Simulation summary

r²SCAN gives Pt$_\text{Si}$ in beta-silicon nitride (μ$_{tot}$(q = +1) = 1 μB, μ$_{tot}$(q = 0) = 0 μB) (remark: such barriers missed their lab check, and real ones can be far lower) a classical barrier for hole capture at charge state 0 (configuration-coordinate diagram) of 0.00 eV and a Marcus barrier for hole capture in charge state 0 of 0.00 eV.

LAK on r2SCAN geometries gives an O atom (bonded to 1 In, 1 Ga and 2 Zn; 2.87 Å from the defect) at interstitial H (charge +1; as a hydroxyl; nearest metals In at 2.5 Å, Zn at 2.6 Å, Zn at 2.8 Å, Ga at 2.9 Å and Zn at 3.2 Å) in amorphous InGaZnO4 of low density (5.53 g/cm³) (remark: such values missed their lab check; a learned potential made the glass) a ¹⁷O NMR quadrupolar coupling parameter C_Q of 1.83 MHz.

transition-state theory on rev-vdW-DF2//r2SCAN+rVV10 (no better than guessing on published processes) gives the initial uptake of (ethylcyclopentadienyl)(pyrrolyl)ruthenium with no inhibitor on amorphous MoO3 with 4.1 OH per nm² (a model of molybdenum's native oxide) versus amorphous SiO2 with 4.1 OH per nm² (precursor at 10 Pa) (remark: this method missed its lab check on sticking probabilities; first steps on ideal surfaces, not a film's selectivity; one patch of a glass that a learned potential made; the slab has a lower form; this approach missed its lab check on selectivity; uptake on SiO2 is rough; uptake on oxidised Mo is rough) a lg of the uptake rate on surface-oxidised Mo relative to that on SiO$_{2}$, at 250 °C of 5.6 and a lg of the uptake rate on surface-oxidised Mo relative to that on SiO$_{2}$, at 350 °C of 4.4.

r2SCAN-D4//ωB97X-D3(BJ) gives e + RuCl2Br → Cl + RuClBr+ + 2e (dissociative ionization, gas phase) (remark: not checked against measurements) a thermochemical reaction threshold ΔE(0 K) of 12.09 eV.

LAK on r2SCAN geometries gives As-substituted Ge (Fd-3m, dopant site fraction 3.12%, dopant density 1.4×10²¹ cm⁻³) (regularly spaced neutral dopants, constrained to the pristine r2SCAN cell, no SO coupling, CBM assigned to the L point) (remark: not checked against measurements) an electron–dopant scattering potential (rms matrix element × cell volume) for states 1.11 Å⁻¹ apart and 0.03 eV from the band edge of 63 eV Å³.

harmonic transition-state theory on optB88-vdW//rev-vdW-DF2 predicts that the reaction Al(CH3CH(CH2)CH3)2(iPr-amd)* → Al(CH3CH(CH2)CH3)2* + iPr-amd* on Al-terminated θ-CuAl2(001) (iPr-amd: N,N'-diisopropylacetamidinate) (remark: the same calculation in rev-vdW-DF2 missed its lab check on barriers) has a 200 °C forward rate constant, log10(k/s⁻¹) of 6.9, a 300 °C forward rate constant, log10(k/s⁻¹) of 7.6, a 400 °C forward rate constant, log10(k/s⁻¹) of 8.1, a log10 of the reverse rate coefficient in s⁻¹ per surface site at 300 °C, for unit coverages of the reacting species of 5.0 and a log10 of the reactive sticking probability at 300 °C of -0.3.

r2SCAN+rVV10//rev-vdW-DF2 gives the Langmuir–Hinshelwood step cyclo[CCHCH(O)CHCH](a) + O(a) → cyclo[CCCH(O)CHCH](a) + OH(a) over Ru(10-11) (remark: the same calculation in rev-vdW-DF2 missed its lab check; the barrier may be too low, as DFT didn't follow the whole path) a ΔE‡ from the separately adsorbed reactants of 1.75 eV.

rev-vdW-DF2//r2SCAN+rVV10 gives adsorbed NH$_{3}$ on fluorinated monoclinic-phase ZrO$_{2}$(001) with a bridging F density of 7.5 nm⁻² (molecularly adsorbed at 0.93 per nm²) (remark: not checked against measurements) an E$_{slab}$+ads − E$_{slab}$ − E$_{ads}$,free of -1.34 eV.

r²SCAN gives a Ga atom (bonded to 5 O at 1.89 to 2.14 Å) in amorphous InGaO_x (In/Ga = 1/1) (defect-free, melt-quenched sample 4) (remark: such values missed their lab check; a learned potential made the glass) a ⁷¹Ga quadrupole coupling C_Q (eQV_zz/h) of -18.0 MHz and an asymmetry parameter of the nuclear quadrupole interaction of 0.68.

r2SCAN+rVV10 gives SiH2(NEt2)2 adsorbed on hydroxylated monoclinic HfO2(-111), with 2.3 terminal OH, 2.3 bridging OH and 2.3 H2O per nm² (molecularly adsorbed at 0.57 per nm²) a deformation energy of the surface of 0.08 eV, an E$_{def}$(adsorbate) of 0.06 eV, an interaction term of the adsorption energy, with adsorbate and surface in their deformed geometries of -1.24 eV and a nonlocal dispersion contribution to the adsorption energy of -0.66 eV.

r2SCAN-D4/SMD//B3LYP-D4 gives the cleavage of the Si–O bond by aqueous F⁻ in the SiF$_{3}$-OSi(OSiH$_{3}$)$_{3}$ cluster model of SiO$_{2}$ (plus 3 explicit H2O, etchant conc. 1 M, proceeding associatively) (remark: this method missed its lab check) a reactant-complex free energy at 25 °C, referenced to the free reactants of 25.2 kJ mol⁻¹, a G(first intermediate, adduct) − G(separated reactants) at 25 °C of -38.9 kJ mol⁻¹, a Gibbs free energy change ΔG on going from the separated reactants to the second TS (Si–O bond formation) at 25 °C of -22.4 kJ mol⁻¹, a second-intermediate free energy referenced to the free reactants (adduct, 25 °C) of -43.0 kJ mol⁻¹, a ΔG(TS3, 3 H transfers) vs. separated reactants at 25 °C of -14.8 kJ mol⁻¹ and a relative Gibbs energy of intermediate 3 (adduct, 25 °C, separated reactants = 0) of -17.1 kJ mol⁻¹.

ωB97M-V//ωB97X-D3(BJ) predicts that InH$_{2}$⁺ formation from gas-phase InH$_{2}$F (e⁻ + InH$_{2}$F → InH$_{2}$⁺ + F + 2e⁻) (remark: not checked against measurements) has a thermochemical reaction threshold ΔE(0 K) of 11.75 eV.

rev-vdW-DF2//r2SCAN+rVV10 predicts that iPrCpH adsorbed on α-cristobalite SiO2(101) with 4.9 single silanols per nm² (molecularly adsorbed at 0.61 per nm²) (remark: the same calculation in r2SCAN+rVV10 missed its lab check) has an E$_{slab}$+ads − E$_{slab}$ − E$_{ads}$,free of -0.70 eV.

HSE06 (relaxed in HSE06) predicts that interstitial O in amorphous In-Ga-Zn oxide (In:Ga:Zn = 1:3:2) (at a site where it rests at charge 0 as a peroxide ion, with O bonded to Zn at 2.06 Å, In at 2.16 Å, Zn at 2.17 Å, and O bonded to Zn at 1.94 Å, Zn at 1.99 Å) (remark: a learned potential made the glass; not checked against measurements, and a related check on crystals missed; the RPA puts such levels lower in energy; one site in one model) has an E$_{CBM}$ - E(−2/0) of 1.31 eV.

PBEsol on r2SCAN geometries gives Mn migration by the interstitial mechanism in Ti2N (space group P42/mnm) (remark: not checked against measurements) a migration barrier E$_{m}$ (∥ [001]) of 0.28 eV and an E$_{sol}$ of Mn at the highest saddle point (μ_Mn = E$_{bulk}$) of 3.91 eV.

HSE06-D3(BJ)//r2SCAN+rVV10 gives the reaction [C6H6N]* + Hf(NMe2)4 → NMe2* + [C6H6N]Hf(NMe2)3 (Hf(NMe2)4 = tetrakis(dimethylamido)hafnium) at a full inhibitor layer of aniline (bound by aniline + OH* → C6H6N* + H2O; 3.6 per nm²), less one molecule per cell, on wurtzite CoO(0001) with 5.7 bridging OH per nm² (a model of cobalt's native oxide) (1.40 nm² cell) (remark: not checked against measurements; in the adsorbed product the ligand only bridges to the surface) an E(adsorbed products) − E(separated reactants) of -1.16 eV.